formula	space group	system	theory	result
PbMn₂Cl₆	P3̄1m, #162	gap: HSE06, wavelength: 589, thickness: 500	r2SCAN+U+rVV10 with independent particles and HSE06's gap, where absorption reaches 1 per μm	photon energy at which the absorption coefficient reaches 1 μm⁻¹ 4.70 eV
Th₃Te₄	Cmmm, #65	-	DFT (r2SCAN)	net spin moment 0.0 μB/atom